Calculated properties

N vacancy near the interface of Si3N4 deposited on the polar faces of Al0.25Ga0.75N, 1.4 Å into amorphous Si3N4 from interface 2 (N face, (000-1), of Al0.25Ga0.75N), site bonded to 3 Si | HISS (remark: one site in one model; shallow levels aren't counted) | thermodynamically stable charge state for EF at the Al0.25Ga0.75N valence band maximum: 1 e | q (EF at Al0.25Ga0.75N CBM): -1 e
Ga dangling bond (backed by three N) with added H near the interface of Al2O3 on Al0.25Ga0.75N(0001), 0.8 Å deep in Al0.25Ga0.75N, interface 1, Ga-face (0001) Al0.25Ga0.75N/Al2O3 | HISS (remark: one site in one model; shallow levels aren't counted; a lower structure may be missing; the passivant doesn't stay bonded at the defect; the defect moves or rebonds away from this site) | thermodynamically stable charge state for EF at the Al0.25Ga0.75N valence band maximum: 2 e | q (EF at Al0.25Ga0.75N CBM): 0.00 e